DFT results

When zinc blende boron monophosphide is calculated with GGA-PBEsol, the frequency of the highest optical mode at Γ in the computed cell is 811.6 cm⁻¹.
We ran DFT-LDA on CsHF2 [I4/mcm] and found that its frequency of the highest optical mode at Γ in the computed cell is 1737 cm⁻¹.
When NbV3O8 [C222, #21] is calculated with SevenNet-l3i5 (machine-learned potential), the frequency of the highest optical mode at Γ in the computed cell is 727.5 cm⁻¹.
When BaCa2Ta3O9 [P-3m1, #164] is calculated with SevenNet-l3i5 (machine-learned potential), the frequency of the highest optical mode at Γ in the computed cell is 678.6 cm⁻¹.
When a sheet of Ge4Se3S is calculated with MACE-MPA-0 (machine-learned potential) (remark: doubtful: it relaxed to a cell whose proportions differ from the given one's by over 8%), the frequency of the highest optical mode at Γ in the computed cell is 261.3 cm⁻¹ and the mixing energy relative to isostructural GeSe and GeS sheets is 1.207 meV/atom.
When KBa2AsBr2 [Amm2, #38] is calculated with PET-OMat-S (machine-learned potential), the frequency of the highest optical mode at Γ in the computed cell is 199.0 cm⁻¹.
We ran GGA-PBE on In4Sb3As [P-43m, #215] (remark: doubtful) and found that its frequency of the highest optical mode at Γ in the computed cell is 175.8 cm⁻¹.
When ScBr2Cl [Pm] is calculated with r2SCAN+D3(BJ), the frequency of the highest optical mode at Γ in the computed cell is 331.9 cm⁻¹.